| compound | symmetry | case | functional | remark | result |
|---|---|---|---|---|---|
| LiZn₂GaCd intermetallic | No. 119 | - | HSE06 hybrid DFT | doubtful: it relaxed to a cell whose proportions differ from the given one's by over 8% | lowest optical phonon at the zone centre (negative if imaginary) 56.61 cm⁻¹ |
| mercury oxide (HgO) | No. 154 | (112̄0)-plane biaxial strain: +4.5%, cell clamped out of plane | rVV10 | - | lowest optical phonon at the zone centre (negative if imaginary) 31.06 cm⁻¹ |
| rubidium potassium sulfide (RbK₃S₂) | No. 115 | cell parameters taken from CsK₃S₂ | r2SCAN meta-GGA | - | lowest optical phonon at the zone centre (negative if imaginary) 59.46 cm⁻¹ |
| Cd₃Hg₃Se₅Te | No. 156 | (101̄0) plane strained biaxially by -1.5% | DFT (PBEsol) | - | lowest optical phonon at the zone centre (negative if imaginary) 14.63 cm⁻¹ |
| TiRhAg₂Al₈ intermetallic | No. 89 | - | PET-OMat-S (machine-learned potential) | - | lowest optical phonon at the zone centre (negative if imaginary) -62.45 cm⁻¹ |
| SrTiIrIn intermetallic | No. 216 | - | DFT (PBEsol) | - | lowest optical phonon at the zone centre (negative if imaginary) 107.8 cm⁻¹; birefringence (extraordinary less ordinary index) 0.000 |
| cesium lithium thorium oxide (Cs₂Li₂ThO₄) | No. 12 | cell parameters taken from Rb₂Li₂ThO₄ | r2SCAN meta-GGA | - | lowest optical phonon at the zone centre (negative if imaginary) 41.95 cm⁻¹; mean electronic relative permittivity 3.458; long-wavelength refractive index (mean over directions) 1.859 |
| Zn₂SnSiN₄ | No. 82 | - | DFT (PBEsol) | - | lowest optical phonon at the zone centre (negative if imaginary) 156.7 cm⁻¹; mean electronic relative permittivity 6.315; long-wavelength refractive index (mean over directions) 2.513 |
| In₆S₂Se₂Te₅ | No. 12 | - | rVV10 | - | lowest optical phonon at the zone centre (negative if imaginary) -41.65 cm⁻¹ |
| strontium silver gold antimonide (Sr₂AgAu₄Sb₃) | No. 115 | - | r2SCAN meta-GGA | - | lowest optical phonon at the zone centre (negative if imaginary) -38.51 cm⁻¹ |
| Mo₂CSi | No. 44 | - | PET-MAD-S 1.6 (machine-learned potential) | - | lowest optical phonon at the zone centre (negative if imaginary) 155.1 cm⁻¹ |
| MgY2Ag | Fm-3m | - | N12 | - | lowest optical phonon at the zone centre (negative if imaginary) 87.64 cm⁻¹ |
| Ga₂Al₂As₃Sb | No. 5 | (001) plane strained biaxially by -2% | DFT (PBEsol) | - | lowest optical phonon at the zone centre (negative if imaginary) 67.44 cm⁻¹ |
| Ba2LaFeO6 | Fm-3m | - | LC-ωPBE | not the ground state | lowest optical phonon at the zone centre (negative if imaginary) 80.24 cm⁻¹ |
| BaSrAg2P2 | P-3m1 | -3.6% biaxial strain in the (0001) plane, other dimensions held | DFT (PBEsol) | - | lowest optical phonon at the zone centre (negative if imaginary) 86.72 cm⁻¹ |
| Pb3Cd2S2Se3 | R3m | - | PET-OMat-S (machine-learned potential) | - | lowest optical phonon at the zone centre (negative if imaginary) 31.01 cm⁻¹ |
| Au₂AsPO₈ | No. 5 | +3.6% uniaxial deformation along [010], cell otherwise fixed | DFT (PBEsol) | - | lowest optical phonon at the zone centre (negative if imaginary) 86.59 cm⁻¹; mean electronic relative permittivity 4.092; long-wavelength refractive index (mean over directions) 2.023 |
| HfNb₅ intermetallic | No. 65 | at 7.5 gigapascals | MACE-MPA-0 (machine-learned potential) | - | lowest optical phonon at the zone centre (negative if imaginary) 83.19 cm⁻¹ |
| Hf2SeS | Imma | - | HSE06 hybrid DFT | - | lowest optical phonon at the zone centre (negative if imaginary) -43.45 cm⁻¹ |
| Al₅N₂As₂Sb | No. 160 | - | DFT (PBEsol) | - | lowest optical phonon at the zone centre (negative if imaginary) 33.43 cm⁻¹ |
| sodium aluminum oxide (NaAlO₂) | No. 122 | cell parameters taken from NaGaO₂ | HSE06 hybrid DFT | - | lowest optical phonon at the zone centre (negative if imaginary) 108.6 cm⁻¹ |
| Ni₃Sn intermetallic | No. 194 | (101̄0) plane strained biaxially by +1.6% | DFT-LDA | - | lowest optical phonon at the zone centre (negative if imaginary) 101.1 cm⁻¹ |
| SrAg₂Al₃ intermetallic | No. 191 | cell parameters taken from SrPd₂Al₃ | DFT (PBEsol) | - | lowest optical phonon at the zone centre (negative if imaginary) 112.3 cm⁻¹ |
| InSbGeTe₄ | No. 160 | (0001) plane strained biaxially by -2% | r²SCAN+rVV10 | - | lowest optical phonon at the zone centre (negative if imaginary) 26.71 cm⁻¹ |
| pyrite-type SnO2 | Pa-3 | -0.5% uniaxial strain along [111] | HSE06 hybrid DFT | - | lowest optical phonon at the zone centre (negative if imaginary) 113.5 cm⁻¹ |
| magnesium zinc oxide (Mg₂ZnO₃) | No. 12 | - | DFT (PBEsol) | - | lowest optical phonon at the zone centre (negative if imaginary) 153.2 cm⁻¹; mean lattice thermal conductivity at 300 K 12.26 W/(m K); mean lattice thermal conductivity at 300 K with a single isotope of each element 12.53 W/(m K) |
| CdZn3Si2O8 | R-3m | - | DFT (PBEsol) | - | lowest optical phonon at the zone centre (negative if imaginary) 71.30 cm⁻¹; mean electronic relative permittivity 4.136; mean lattice thermal conductivity at 300 K 3.900 W/(m K); lattice thermal conductivity across the c axis at 300 K 4.062 W/(m K); lattice thermal conductivity along the c axis at 300 K 3.576 W/(m K); mean lattice thermal conductivity at 300 K with a single isotope of each element 3.936 W/(m K) |
| Sn₂Si₃C₃ | No. 6 | - | HSE06 hybrid DFT | - | lowest optical phonon at the zone centre (negative if imaginary) 87.49 cm⁻¹ |
| magnesium palladium fluoride (MgPdF₆) | No. 225 | - | SevenNet-l3i5 (machine-learned potential) | - | lowest optical phonon at the zone centre (negative if imaginary) -84.19 cm⁻¹ |
| Pd₅Ag₂Cu intermetallic | No. 139 | - | SevenNet-0 (machine-learned potential) | - | lowest optical phonon at the zone centre (negative if imaginary) 45.73 cm⁻¹ |
| alpha-Hf | - | (101̄0) plane strained biaxially by -0.5% | HSEsol | - | lowest optical phonon at the zone centre (negative if imaginary) 75.61 cm⁻¹ |
| PdGe | P213 | at 15 GPa | DFT (PBEsol) | - | lowest optical phonon at the zone centre (negative if imaginary) 72.58 cm⁻¹ |